DFT results

According to DFT-HSE06, the (N_C–V_C) defect complex in cubic diamond (C) (charge -2, spin 1/2, about Cs symmetry, nucleus: C with 4 C at 1.48 to 1.55 Å, 1.48 Å from the atom with the most spin, mean of 2 alike) has a ¹³C hyperfine A-tensor eigenvalue closest to zero of -13.9 MHz, a principal ¹³C hyperfine coupling constant of intermediate magnitude of -16.4 MHz, a largest-magnitude principal component of the carbon-13 HFC tensor of -16.8 MHz and a core spin-polarisation contribution to the ¹³C Fermi contact term of 1.90 MHz.
At the DFT-HSE06 level, oxygen interstitial defect in a-Ga-Zn-O, Ga/Zn = 2/1 (at a site where it rests at charge 0 as a peroxide ion, with O bonded to Ga at 2.04 Å, Ga at 2.21 Å, and O bonded to Zn at 1.94 Å, Ga at 2.03 Å) (remark: a learned potential made the glass; not checked against measurements, and a related check on crystals missed; a single hole may be bound too weakly; one site in one model) shows a (0/-) acceptor level below the conduction band of 1.48 eV, a (-/2-) double acceptor level below the conduction band of 1.98 eV, a (0/-) acceptor level above the valence band of 1.83 eV and a (-/2-) double acceptor level above the valence band of 1.32 eV.
At the scalar-relativistic Hartree-Fock level, an isolated pair of neutral Te and Re atoms (lowest electronic state found, spin-unrestricted) (remark: unlike r2SCAN's) shows a net number of unpaired spins at a separation of 0.5 Å of 3, a net number of unpaired spins at a separation of 1 Å of 3, a net number of unpaired spins at a separation of 1.1 Å of 3, a net number of unpaired spins at a separation of 1.2 Å of 3, a net number of unpaired spins at a separation of 1.4 Å of 5 and a net number of unpaired spins at a separation of 1.5 Å of 5.
At the HSE06 ΔSCF on r²SCAN geometries level, an O atom (neighbours Ga at 1.86 Å (which has 4 O), Zn at 2.00 Å (3 O), Zn at 2.06 Å (4 O), In at 2.32 Å (6 O)) in low-density a-InGaZnO4 (ρ = 4.75 g/cm³) (defect-free, quenched sample 8) (remark: not checked against measurements; a learned potential made the glass) shows an O 1s BE shift vs. mean O BE of the defect-free film of -0.15 eV.